| compound | space group | functional | remark | heat of formation [eV/atom] |
|---|---|---|---|---|
| pyrite-type SiP2 | Pa-3 | SevenNet-0 (machine-learned potential) | - | -0.13 |
| ThNF | R-3m | r2SCAN+D3(BJ) | - | -3.17 |
| TaPtS2Te2 | P2/m | rev-vdW-DF2 | - | -0.47 |
| Ba2TcO4 | I4/mmm | DFT-r2SCAN | doubtful: two programs disagree under PBEsol | -2.52 |